First-principles data

hybrid DFT (HSE06) gives calcium cyanamide (CaCN2) (#166) a high-frequency relative permittivity of 3.11, a refraction index of 1.76, a refractive index anisotropy (Δn) of 0.461, a sub-bandgap reflectance of 0.076 and an electronic polarisability of 5.71 Å³ per formula unit.
r2SCAN + SOC gives Cu2HgSiSe2S2 (C2) (remark: The undoped crystal's own electrons and holes change the coefficient by 10 μV/K or more up to 10¹⁸ per cm³ at 600 K and up to 10¹⁹ at 900 K, and the second set's often at heavier doping and lower temperature too. Those values, of which some even have their sign reversed, hang on the gap, and on giving electrons and holes the same relaxation time. r2SCAN usually makes a gap too narrow. HSE06 gives these bands a gap of 1.19 eV) an intrinsic conductivity per relaxation time σ/τ at 300 K along the least conductive axis of 0.00022 ×10¹⁸ per Ω m s, an intrinsic conductivity per relaxation time σ/τ at 600 K along the least conductive axis of 0.054 ×10¹⁸ per Ω m s and an intrinsic conductivity per relaxation time σ/τ at 900 K along the least conductive axis of 0.42 ×10¹⁸ per Ω m s.
DFT (r2SCAN) predicts that C15 TiCo2 (evaluated at temperature T = 300 K) has a median mean free path of heat carriers of 13 nm, a v_median of heat-carrying phonons of 2.4 km/s and a median lifetime of the phonons responsible for heat conduction of 6.0 ps.
DFT (r2SCAN) gives karrooite (magnesium dititanate) (#63) a Fröhlich binding energy for holes of 248 meV and a large-polaron binding energy for electrons of 299 meV.
DFT (r2SCAN) gives ScZn12 (#139) a slope of ω(P) for the highest-energy phonon of 5.4 cm-1/GPa, a Grüneisen parameter of the highest-frequency mode of 1.90, a minimum of −∂ln ωi/∂ln V over modes with ωi ≥ 50 cm-1 of 1.7 and a B0 of 97 GPa.
r2SCAN + SOC gives CuGaTeSe (#9) (remark: The undoped crystal's own electrons and holes change the coefficient by 10 μV/K or more up to 10¹⁹ per cm³ at 900 K, and the second set's often at heavier doping and lower temperature too. Those values hang on the gap, and on giving electrons and holes the same relaxation time. r2SCAN usually makes a gap too narrow. HSE06 gives these bands a gap of 1.26 eV) an undoped thermopower at 300 K with ∇T along the direction of best electrical conduction of -733 μV K⁻¹, an undoped thermopower at 600 K with ∇T along the direction of best electrical conduction of -405 μV K⁻¹, an undoped thermopower at 900 K with ∇T along the direction of best electrical conduction of -279 μV K⁻¹, a zero-doping Seebeck coefficient at 300 K in the second most conductive principal direction of -674 μV K⁻¹, a zero-doping Seebeck coefficient at 600 K in the second most conductive principal direction of -383 μV K⁻¹ and a zero-doping Seebeck coefficient at 900 K in the second most conductive principal direction of -262 μV K⁻¹.
r2SCAN + SOC gives electron transport in beta-sodium borohydride (#137) a peak τ-scaled power factor σS²/τ at 300 K under the constraint abs(S) ≥ 100 μV K⁻¹ of 13 ×10¹⁰ W/(m K² s).
DFT (r2SCAN) predicts that Y2ZnS4 (#62) has a constant-volume specific heat capacity at 298 K of 0.432 J/(g K).
HSE06 + SOC gives electron transport in MgCdO2 (#8) a Seebeck coefficient S at T = 600 K and doping concentration 1e+18 cm⁻³ of -429 μV K⁻¹, a Seebeck coefficient S at T = 600 K and doping concentration 1e+19 cm⁻³ of -237 μV K⁻¹ and a Seebeck coefficient S at T = 600 K and doping concentration 1e+20 cm⁻³ of -84 μV K⁻¹.
HSE06 + SOC gives electron transport in La3(BO3)S3 (#2) a max. power factor/τ (T = 300 K) of 5.1 ×10¹⁰ W/(m K² s), a max. power factor/τ (T = 600 K) of 10 ×10¹⁰ W/(m K² s) and a max. power factor/τ (T = 900 K) of 15 ×10¹⁰ W/(m K² s).
r2SCAN and r2SCAN+rVV10 predicts that Bi4SiTe7 (#164) (remark: has imaginary modes) has a high-frequency relative permittivity of 29.2, a refraction index of 5.40, a refractive index anisotropy (Δn) of 1.120, a sub-bandgap reflectance of 0.473, an electronic polarisability of 85.8 Å³ per formula unit and a highest LO frequency of the IR-active modes of 225 cm⁻¹.
r2SCAN + SOC predicts that electron transport in Ag3TiF7 (#160) has a max. power factor/τ (T = 300 K) of 3.4 ×10¹⁰ W/(m K² s), a max. power factor/τ (T = 600 K) of 9.0 ×10¹⁰ W/(m K² s) and a max. power factor/τ (T = 900 K) of 15 ×10¹⁰ W/(m K² s).